Computed values

HSE06 gives a (100)-oriented film of Ir3Ni (film thickness ~8 Å) a calculated band gap of 0.0 eV.

r2SCAN+D4 predicts that the (100) surface of CdZnSSe in Pmn21 (4.0 Å film) has an E_vac − E_CBM of 3.4 eV.

PBEsol gives Sn-site Ru in stannite CdCu2Se4Sn (1 out of 4) (remark: doubtful) a total spin moment ms of the cell of 0.220 μ_B and a largest atomic spin magnetic moment of 0.078 μ_B.

HSE06 gives Cd substituting for Tl in Tl2ReCl6 in Fm-3m (1 in 8) (remark: not the ground state) a total spin moment ms of the cell of 11 μ_B and a largest atomic spin magnetic moment of 2.575 μ_B.

r²SCAN gives a neutral vacancy on the La sublattice in BaLa2Mg3 in P4/mmm (24 atoms per supercell, pure elements as reference) a ΔEf of 1.7 eV.

AM05 predicts that Al-site Ge in AlGaInSb3 in Amm2 (1 out of 4) has an average DOS within approximately ±0.4 eV of the Fermi level of 0.384 states/eV per atom.

PBEsol gives BaCuCrTeS2 in P21/m a heat of formation of -0.9 eV per atom.

r2SCAN+rVV10 gives the NiRu4Y5 (110) surface in P4/mmm (thickness t = 9.5 Å) a vacuum work function of 3.7 eV.

PBEsol+SOC gives a neutral vacancy on the Fe sublattice (next to 4 Co and 10 Fe) in Co2Fe9Pt in P4/mmm (periodic cell with 24 atoms) an average DOS within approximately ±0.4 eV of the Fermi level of 0.827 states/eV per atom, a total spin moment ms of the cell of 52.73 μ_B, a largest atomic spin magnetic moment of 2.717 μ_B and a magnitude of the largest atomic orbital magnetic moment of 0.098 μ_B.

r2SCAN+D4 predicts that a neutral vacancy on the O sublattice (site 2 of 2) in FNaO4SZn in C2/c (32 atoms per supercell, pure elements as reference) has a ΔEf of 3.1 eV.

HSE06 predicts that the AlInSi2Sr3 (100) surface in Imm2 (thickness t = 8.5 Å) has a vacuum work function of 3.2 eV.

PBEsol gives the (110) surface of BaSr3S4 in P4/mmm (9.1 Å film) a calculated lowest direct band-gap energy E_dir of 2.200 eV.

HSE06 gives C3Ca3Se in P-6m2 a mean atomic volume of 19 Å^3/atom.

r²SCAN predicts that neutral antisite In on the Sc sublattice in AlInSc in P-6m2 (periodic cell with 36 atoms) has an average DOS within approximately ±0.4 eV of the Fermi level of 0.417 states/eV per atom.

HSE06 predicts that a neutral vacancy on the O sublattice in AtCoO6Ra in P312 (periodic cell with 27 atoms) has a calculated ε(lowest unoccupied) − ε(highest occupied) of 1.516 eV.

HSE06 predicts that In2Se2Te6Zn5 in Cm has a mean atomic volume of 30 Å^3/atom.

PET-OMat-S (machine-learned potential) predicts that a neutral vacancy on the Zn sublattice (next to 4 Se) in ordered Cd0.5Zn0.5S0.25Se0.75 in Amm2 (32 atoms per supercell, pure elements as reference) has a ΔEf of 3.1 eV.

HLE17 gives Hg substituting for Tl in GdTlSe2 in R-3m (1 in 7) (remark: doubtful) a total spin moment ms of the cell of 48.25 μ_B and a largest atomic spin magnetic moment of 6.552 μ_B.

optB88-vdW predicts that As4HfPd4Zr2 in P1 has an average DOS within approximately ±0.4 eV of the Fermi level of 0.243 states/eV per atom.

r²SCAN predicts that As-site Pb in a sheet of AsP (1 out of 16) (remark: doubtful: a missing or small moment may come from starting with too little spin, or none) has a vacuum work function of 5.6 eV.

PBEsol+DMFT gives monoclinic AlNbO4 in C2/m a largest lasting magnetic moment of any d shell in the paramagnetic regime of 0.000 μ_B and a largest equal-time local magnetic moment of any d shell of 1.371 μ_B.

r²SCAN gives the (110) surface of GeSi2 in I41/amd (12.4 Å film, hydrogen-capped) a calculated band gap of 1.3 eV.

PBEsol gives Ca2RaSb2 in P-3m1 a heat of formation of -1.0 eV per atom.

r²SCAN predicts that neutral H in an interstitial position in S2SeZn3 in P63mc (periodic cell with 48 atoms) has a largest displacement of a host atom of 1.048 Å.

r²SCAN predicts that the CdK2S4Sn (001) surface in I-42m (thickness t = 6.7 Å) has an ionization energy of 6.4 eV.

HSE06 gives neutral antisite Si on the Co sublattice (5-fold site) in Co3Si5Zr2 in C2/c (periodic cell with 40 atoms) an average DOS within approximately ±0.4 eV of the Fermi level of 0.216 states/eV per atom, a spin polarisation of the electronic states near the Fermi level of 4.78 %, a total spin moment ms of the cell of 2.119 μ_B and a largest atomic spin magnetic moment of 0.775 μ_B.

PBEsol gives the AgPt3 (11-20) surface in R-3m (thickness t = 8.3 Å) a vacuum work function of 5.1 eV.

PBEsol gives the Bi2CaSn2 (001) surface in Cmcm (thickness t = 9.2 Å) an average nearest-neighbour interatomic distance of 3.137 Å, a film thickness measured between the outermost atomic centers of 7.282 Å and a minimum distance between any two atoms of 3.085 Å.

PET-OMAD-S+D3(BJ) (machine-learned potential) predicts that Si substituting for Pb in beta-PbO2 in P42/mnm (1 in 8) (remark: doubtful) has a substitutional energy of -4.4 eV.

PBEsol predicts that CuF6MgNa in P312 (remark: doubtful) has an electron effective mass m* of 6.26 mₑ.

PBEsol gives LaRhSn3 in I4mm a mean atomic volume of 24 Å^3/atom.

SevenNet-l3i5 (machine-learned potential) gives the CuKTe (11-20) surface in P-6m2 (thickness t = 6.6 Å) a specific surface energy of 0.3 J/m2.